DFT results

compound	space group	system	theory	remark	result
Ta(NH2)F4* + HF* formation from Ta(NH2)(HF)F4* on the (10-11) plane of ε-TaN with a terminating N layer	-	-	harmonic transition-state theory on r²SCAN+rVV10//rev-vdW-DF2	the same calculation in rev-vdW-DF2 missed its lab check on barriers; the barrier may be far too high, as the path may not begin at the reactant's lowest pose; no saddle, as the path falls straight to the products; a reactant or product has no intact minimum	log10 of the rate constant of the forward reaction in s⁻¹ at 200 °C 1.8; log10 of the rate constant of the forward reaction in s⁻¹ at 300 °C 3.9; log10 of the rate constant of the forward reaction in s⁻¹ at 400 °C 5.4
wurtzite AlN	P63mc, No. 186	Ga on the Al site, neutral charge state, defect density 1×10²⁰ cm⁻³	r²SCAN + T-matrix and Boltzmann transport	this method missed its lab check	average phonon-defect scattering rate at 2 THz due to the mass difference only 0.33 ns⁻¹; average phonon-defect scattering rate at 3 THz due to the mass difference only 2.2 ns⁻¹; average phonon-defect scattering rate at 4 THz due to the mass difference only 10 ns⁻¹; average phonon-defect scattering rate at 6 THz due to the mass difference only 150 ns⁻¹; average phonon-defect scattering rate at 8 THz due to the mass difference only 59 ns⁻¹; average phonon-defect scattering rate at 12 THz due to the mass difference only 53 ns⁻¹